1. gas-phase protolysis Ru(acac)2(CO)2 + HCOOH → Ru(HCOO)(acac)(CO)2 + Hacac, Hacac: acetylacetone (enol), acac: acetylacetonate: ωB97X-D3(BJ) Ru–O internuclear separation for the new bond in the first-listed product 2.10 Å, Mayer's bond order for the new ruthenium-oxygen bond in the first-listed product 0.95, net atomic charge of Ru in the first product by Hirshfeld partitioning 0.46 e, r_H–O (new bond in product 2) 1.01 Å, Mayer bond order of the new H-O bond in the second product 0.86